AgHg2AsS4 (Cm) by r2SCAN+rVV10 → heat of formation -0.17 eV atom⁻¹
Li2PbF6 (P-31m) by PBE → heat of formation -2.41 eV atom⁻¹